First-principles data

We ran r2SCAN meta-GGA on La3YAg2 in Pmc21 and found that its electric field gradient (EFG) V_zz at yttrium nuclei is -2.64 ×10²¹ V/m² and its asymmetry parameter of the electric field gradient at Y is 0.58.

When K2FeC4O4 in Fddd is calculated with r2SCAN meta-GGA, the m_e* (DOS) is 7.8 m_e, the effective DOS N_c (T = 300 K) is 5.5e+20 cm⁻³, the energy difference between the first and second conduction bands is 0.00 eV, the valence-band hole effective mass is 12 m_e, the DOS effective mass m*_DOS (holes) is 13 m_e and the effective density of states in the valence band at 300 K is 1.2e+21 cm⁻³.

When ScNbRh6 in P-6m2 is calculated with r2SCAN meta-GGA, the optical dielectric constant (real part, 633 nm) is 10 and the imaginary part of the dielectric function at 633 nm is 34.

We ran r2SCAN meta-GGA on Sc2TiGaC in P4/mmm and found that its R at λ = 450 nm is 53 %, its R at λ = 550 nm is 54 %, its R at λ = 633 nm is 50 % and its R at λ = 650 nm is 50 %.

When K2Zn3O4 in C2/c is calculated with r2SCAN+SOC, the valence-band spin splitting is 0.00 meV, the coefficient α of the SOC-induced valence-band spin splitting is 0.00 eV Å, the magnitude of the conduction-band spin splitting is 0.00 meV and the spin-splitting coefficient α for conduction electrons is 0.00 eV Å.

We ran r2SCAN+rVV10 on C28H22Cl2N4O8Re2 in P-1 and found that its first-neighbor distance r(H–C) is 1.08 Å, its first-neighbor distance r(C–O) is 1.15 Å, its first-neighbor distance r(N–C) is 1.29 Å, its first-neighbor distance r(Re–C) is 1.90 Å and its first-neighbor distance r(Re–Cl) is 2.50 Å.

We ran r2SCAN+U on Ti3V2Sb(PO4)6 in R3 and found that its 11 component of the elastic stiffness tensor in Voigt notation is 222 GPa, its 12 component of the elastic stiffness tensor in Voigt notation is 96.8 GPa, its 13 component of the elastic stiffness tensor in Voigt notation is 63.2 GPa, its 33 component of the elastic stiffness tensor in Voigt notation is 139 GPa, its 44 component of the elastic stiffness tensor in Voigt notation is 65.6 GPa and its 14 component of the elastic stiffness tensor in Voigt notation is 1.9 GPa.

When CuGa3As2Te2 in P-4m2 is calculated with r2SCAN+rVV10, the 11 component of the elastic stiffness tensor in Voigt notation is 121 GPa, the 12 component of the elastic stiffness tensor in Voigt notation is 26.7 GPa, the 13 component of the elastic stiffness tensor in Voigt notation is 49.4 GPa, the 33 component of the elastic stiffness tensor in Voigt notation is 98.9 GPa, the 44 component of the elastic stiffness tensor in Voigt notation is 45.7 GPa and the 66 component of the elastic stiffness tensor in Voigt notation is 24.4 GPa.

We ran r2SCAN meta-GGA on HfRh5Ge in P4/mmm and found that its D(E_F) with spin-orbit interaction is 0.73 per eV per atom.

When ZrIr2 in Fd-3m is calculated with r2SCAN meta-GGA, the R at λ = 450 nm is 68 %, the R at λ = 550 nm is 70 %, the R at λ = 633 nm is 66 % and the R at λ = 650 nm is 67 %.

We ran r2SCAN+rVV10 on C6H5N2NaO6 in C2 and found that its pressure coefficient of the band gap dE_g/dP is -73.8 meV/GPa, its theoretical derivative of the band gap with respect to ln V is 1.63 eV, its theoretical hydrostatic deformation potential of the lowest direct gap (dE/d ln V) is 1.35 eV and its hydrostatic bulk modulus is 22.0 GPa.

We ran r2SCAN meta-GGA on YPdPtSn in F-43m and found that its volume-normalised absorption cross-section of a small spherical particle in water over 400–700 nm is 26 μm²/μm³ and its volume-normalised absorption cross-section of a small spherical particle in water over 700–1350 nm is 4.8 μm²/μm³.

We ran r2SCAN meta-GGA on CaLaNiRh in Amm2 and found that its lightness in the CIE L*a*b* color space is 78, its CIE 1976 a* coordinate is 0.00, its CIELAB b* is -1 and its chroma (C*_ab) is 1.

We ran r2SCAN meta-GGA on Ba3Pa2O5N2 in I4/mmm and found that its in-plane (ab) electron effective mass is 3.5 m_e and its m_e* along c is 33 m_e.

When C2H6CsNO4S2 in P21/c is calculated with r2SCAN+rVV10, the ΔE(VB1–VB2) is 0.00 eV.

When Zr2Fe3Ga4 in Fmmm is calculated with r2SCAN meta-GGA, the electric field gradient (EFG) V_zz at zirconium nuclei is -2.24 ×10²¹ V/m², the asymmetry parameter of the electric field gradient at Zr is 0.02, the Zr NQCC (absolute value) is 9.51 MHz, the highest NQR transition frequency for Zr is 2.85 MHz, the electric field gradient (EFG) V_zz at gallium nuclei is -6.99 ×10²¹ V/m² and the asymmetry parameter of the electric field gradient at Ga is 0.63.

We ran r2SCAN meta-GGA on calcium scandate in Cmcm and found that its electron effective mass along the a axis is 0.57 m_e, its electron effective mass m_e* along the b direction is 0.96 m_e and its m_e* along c is 1.9 m_e.

We ran r2SCAN+SOC on C14H18Cl2N2Pd in P-1 and found that its r2SCAN band gap with spin-orbit coupling is 2.64 eV.

When Ti8Nb6Al in R-3 is calculated with r2SCAN meta-GGA, the DOS at E_F is 0.93 per eV per atom.

When NbNi2Rh in Pmmn is calculated with r2SCAN meta-GGA, the first-neighbor distance r(Ni–Rh) is 2.57 Å and the first-neighbor distance r(Nb–Ni) is 2.63 Å.

When Tl6MnCl8 in Fm-3m is calculated with r2SCAN+U+rVV10, the paramagnetic Curie–Weiss temperature is -1.5 K.

When Y4ZnGa3 in P4/mmm is calculated with r2SCAN meta-GGA, the Bader volume averaged over Y sites is 17.3 Å3, the Bader volume averaged over Zn sites is 25.6 Å3 and the Bader volume averaged over Ga sites is 28.7 Å3.

We ran r2SCAN meta-GGA on ZrTi2Ni2 in P4/mbm and found that its formation energy per atom is -0.26 eV atom⁻¹.

We ran r2SCAN meta-GGA on HfZr2Sb3 in Cmcm and found that its DOS at E_F is 0.63 per eV per atom.

When MnFe14Si in Cmmm is calculated with r2SCAN meta-GGA, the DOS at E_F is 0.62 per eV per atom.

We ran r2SCAN+U on NaMo3O8 in C2/m and found that its formation energy per atom is -2.03 eV atom⁻¹.

We ran r2SCAN meta-GGA on Ti2MoIr in P4/mmm and found that its optical dielectric constant (real part, 633 nm) is -0.06 and its imaginary part of the dielectric function at 633 nm is 37.

We ran r2SCAN meta-GGA on SmCuOTe in P4/nmm (remark: 4f levels left out) and found that its theoretical direct band gap is 2.17 eV, its bandgap calculated with spin–orbit coupling (SOC) is 1.43 eV and its theoretical smallest same-k valence-to-conduction gap with SOC is 1.98 eV.

We ran r2SCAN+rVV10 on TlMnPuSe3 in Cmcm and found that its cell volume per atom is 27.9 Å3/atom.

We ran r2SCAN meta-GGA on HfZr3O8 in I-42m and found that its 11 component of the elastic stiffness tensor in Voigt notation is 478 GPa, its 12 component of the elastic stiffness tensor in Voigt notation is 132 GPa, its 13 component of the elastic stiffness tensor in Voigt notation is 64.0 GPa, its 33 component of the elastic stiffness tensor in Voigt notation is 300 GPa, its 44 component of the elastic stiffness tensor in Voigt notation is 23.1 GPa and its 66 component of the elastic stiffness tensor in Voigt notation is 70.1 GPa.

When CdZnF4 in I41/a is calculated with r2SCAN meta-GGA, the theoretical direct band gap is 4.34 eV.

We ran r2SCAN meta-GGA on CaSnN2 in Pna21 and found that its cell volume per atom is 16.5 Å3/atom.